DFT results

HSE run on Pb3Sn2Se5, slab cut parallel to the (010) plane, approximately 9 Å thick, {100} in cubic notation, with germanium replacing the outermost tin finished: calculated band gap = 0.9 eV
GGA-PBEsol run on La2Al2Se, slab cut parallel to the (11-20) plane, ≈9-Å-thick layer, indices in the ordered crystal's lattice basis finished: work function = 3.5 eV
r2SCAN+rVV10 run on Mg2Ni3O8 in #12, Pt_Ni defect (site 1 of 2), site fraction 1/6 finished: calculated width of the largest electronic gap close to EF = 1.101 eV, calculated ε(lowest unoccupied) − ε(highest occupied) = 1.101 eV
GGA-PBEsol run on ScVP2O8 in #12, neutral native vanadium interstitial, 36-atom supercell finished: net μ_spin per cell = 11 μ_B, largest atomic spin magnetic moment = 2.168 μ_B